Simulation summary

HfSnS₂Se₂ (Pm, No. 6); PET-OMAD-S+D3(BJ) (machine-learned potential); lowest optical phonon at the zone centre (negative if imaginary) 53.50 cm⁻¹
Ge3Si (P3m1); r2SCAN; lowest optical phonon at the zone centre (negative if imaginary) 68.18 cm⁻¹
BaNbPt₄ (F4̄3m, No. 216); PET-OMat-S (machine-learned potential); lowest optical phonon at the zone centre (negative if imaginary) -71.01 cm⁻¹
CSi₂N₄ (P2₁/m, No. 11), +1% uniaxial deformation along [010]; PBEsol; lowest optical phonon at the zone centre (negative if imaginary) -176.6 cm⁻¹
BC8 Ge, at a pressure of 4 GPa; SevenNet-0 (machine-learned potential); lowest optical phonon at the zone centre (negative if imaginary) 42.14 cm⁻¹
Mg10TlPb (C2); PET-MAD-S 1.6 (machine-learned potential); lowest optical phonon at the zone centre (negative if imaginary) 44.63 cm⁻¹
W₃ZrSe₈ (P6̄m2, No. 187); PBE+D3(BJ); lowest optical phonon at the zone centre (negative if imaginary) 15.79 cm⁻¹
WSeTe, 2D slab, biaxially strained in plane by -1%; CHGNet 0.3.0 (machine-learned potential); lowest optical phonon at the zone centre (negative if imaginary) 89.63 cm⁻¹
GeSnO4 (P21/c); rigid-ion Morse (force field); lowest optical phonon at the zone centre (negative if imaginary) 155.5 cm⁻¹
Au₃CdPb (P3m1, No. 156); PBEsol; lowest optical phonon at the zone centre (negative if imaginary) 46.86 cm⁻¹
MnPdPtCo (P4mm, No. 99); MACE-MPA-0 (machine-learned potential) (remark: doubtful: it relaxed to a cell whose proportions differ from the given one's by over 8%); lowest optical phonon at the zone centre (negative if imaginary) 80.18 cm⁻¹
WMoS2Se2 (P3m1); rev-vdW-DF2; lowest optical phonon at the zone centre (negative if imaginary) 20.47 cm⁻¹
delafossite YCuO₂ (R3̄m, No. 166), +1% strain along the [0001] axis, no transverse cell relaxation; PBE; lowest optical phonon at the zone centre (negative if imaginary) 120.9 cm⁻¹
Ba₂GaTaO₆ (P4/mmm, No. 123), under biaxial strain of +2.4% in the (100) plane, other dimensions fixed; PBEsol; lowest optical phonon at the zone centre (negative if imaginary) -105.4 cm⁻¹
ordered WS₁.₂₅Te₀.₇₅ (Pm, No. 6); SevenNet-0+D3(BJ) (machine-learned potential); lowest optical phonon at the zone centre (negative if imaginary) 12.59 cm⁻¹
HgPb₃STe₃ (Pmm2, No. 25); PET-OMat-S (machine-learned potential); lowest optical phonon at the zone centre (negative if imaginary) 23.01 cm⁻¹
Sc4AlN5 (C2/m); PET-MAD-S 1.6+D3(BJ) (machine-learned potential); lowest optical phonon at the zone centre (negative if imaginary) 218.7 cm⁻¹
TiMo2N3 (P63/mmc); PBE; lowest optical phonon at the zone centre (negative if imaginary) 97.96 cm⁻¹
ordered K₀.₅Li₀.₅Te (P6₃/mmc, No. 194); r2SCAN; lowest optical phonon at the zone centre (negative if imaginary) -40.65 cm⁻¹
Ru₂Co₃Ni₃ (P4mm, No. 99); MACE-MPA-0 (machine-learned potential); lowest optical phonon at the zone centre (negative if imaginary) 120.7 cm⁻¹
RhPtCu₆ (P6̄m2, No. 187); SevenNet-l3i5 (machine-learned potential); lowest optical phonon at the zone centre (negative if imaginary) 66.71 cm⁻¹
4H-SiC, biaxially strained by +1.2% in the (0001) plane; PBE; lowest optical phonon at the zone centre (negative if imaginary) 190.6 cm⁻¹; mean electronic relative permittivity 7.158 [measured: unstrained SiC (4H, P63mc): electronic permittivity = 6.78 (along c)]
YScAlN₃ (P3m1, No. 156); MACE-MPA-0 (machine-learned potential); lowest optical phonon at the zone centre (negative if imaginary) 130.8 cm⁻¹
PbMgSSe (Pmm2, No. 25); PET-OMat-S (machine-learned potential); lowest optical phonon at the zone centre (negative if imaginary) 65.60 cm⁻¹
In₃AsSb₂ (I4̄m2, No. 119); PET-MAD-S 1.6 (machine-learned potential); lowest optical phonon at the zone centre (negative if imaginary) 45.09 cm⁻¹
RuSiS₄ (Cmmm, No. 65); PET-OMat-S (machine-learned potential); lowest optical phonon at the zone centre (negative if imaginary) 111.4 cm⁻¹
TiSiTe, 2D slab, in the unit cell of ZrSiTe; PBEsol; lowest optical phonon at the zone centre (negative if imaginary) 67.85 cm⁻¹
demicheleite-(Br) (BiSBr), biaxially strained by -1.5% in the (100) plane; PBE+D3(BJ); lowest optical phonon at the zone centre (negative if imaginary) 28.02 cm⁻¹; mean electronic relative permittivity 8.860; long-wavelength refractive index (mean over directions) 2.977
Pt₂CuAl (P4/mmm, No. 123), +3.6% strain along the [001] axis, no transverse cell relaxation; EAM (force field) (remark: doubtful: it relaxed to a cell whose proportions differ from the given one's by over 8%); lowest optical phonon at the zone centre (negative if imaginary) 85.67 cm⁻¹
TiAl₃N₄ (P4̄3m, No. 215); PET-MAD-S 1.6 (machine-learned potential); lowest optical phonon at the zone centre (negative if imaginary) 308.7 cm⁻¹
CuGaSiO4 (Cc); SevenNet-l3i5 (machine-learned potential) (remark: doubtful: it relaxed to a cell whose proportions differ from the given one's by over 8%); lowest optical phonon at the zone centre (negative if imaginary) 61.14 cm⁻¹
wurtzite InN, under +1.5% shear between [112̄0] and [0001]; r2SCAN+D3(BJ); lowest optical phonon at the zone centre (negative if imaginary) 86.36 cm⁻¹